First-principles data

Q: What does r2SCAN give for orthorhombic NaLiZnP₂O₇ (#20)?
A: The me* is 0.51 m₀.

Q: What does r2SCAN+rVV10 give for Rb3InBr4 (I4/mmm)?
A: The me* is 0.61 m₀.